Computed values

Compound; Symmetry; System; Functional; Result
GeSi₇; R3; -; GGA-PBEsol; D(E) averaged from about 0.4 eV below to about 0.4 eV above E_F 0.135 states/eV per atom
hexagonal close-packed elemental ruthenium (0001); -; 12.9 Å film; GGA-PBE; surface energy σ 2.62 J/m^2
TiOsP; P-62m; -; LAK; D(E) averaged from about 0.4 eV below to about 0.4 eV above E_F 0.534 states/eV per atom
CuPt-ordered InAlP2; R3m; (11-20) surface, 4.0 Å film; WC; ionization potential (IP) 6.01 eV